[DFT-r2SCAN] single germanium vacancy near the boundary between SiO2 and (001) Si0.75Ge0.25 pseudomorphically strained to silicon, 2.1 Å into the Si0.75Ge0.25 from interface 1, at a site bonded to 1 Ge + 3 Si (remark: one site in one model; the defect moves or rebonds away from this site; includes a wider rearrangement of the stack; its rebonding leaves an atom further out short of a bond; the same calculation in HSE06 missed its lab check): transition level above valence band of Si0.75Ge0.25 (0/-1) = 0.18 eV
[TASK] a Si vacancy with added H near the interface of pseudomorphic Si0.75Ge0.25 on Si(001), 3.4 Å into the Si from interface 1 (remark: one site in one model; the same calculation in HSE06 missed its lab check): transition level above valence band of Si0.75Ge0.25 (0/-1) = 0.39 eV
[DFT-r2SCAN] near-interfacial Ge_i defect in a heterostructure of HfO2/SiO2 on Si0.75Ge0.25(001) epitaxially strained to Si, 7.0 Å into the Si0.75Ge0.25 from interface 4, the lower (001) face of Si0.75Ge0.25 against SiO2, bonded to 2 Ge + 4 Si at charge +2, bonded to 3 Si at charge -2 (remark: one site in one model; a metastable level in HSE06; the same calculation in HSE06 missed its lab check): transition level above valence band of Si0.75Ge0.25 (+2/+1) = 0.31 eV